DFT results

crystal, measured, functional, elastic modulus C33 [GPa], elastic modulus C44 [GPa], elastic modulus C66 [GPa]
bcc Ta, "C44 82.5 GPa (bcc, 298 K)", HSE06, 275, 82.5, 82.5